Simulation summary

monoclinic ZrO2 in P21/c, La on Zr's site next to La on Zr's site, charge -1, spin 1/2, about C1 symmetry, nucleus: Zr with 7 O at 2.05 to 2.27 Å, 2.18 Å from the atom with the most spin by PBEsol on HSE06 geometries (remark: this charge is never the stable one; the isotropic part lacks core polarization) → axial hyperfine parameter b of ⁹¹Zr (defined by A∥ = a + 2b) 0.47 MHz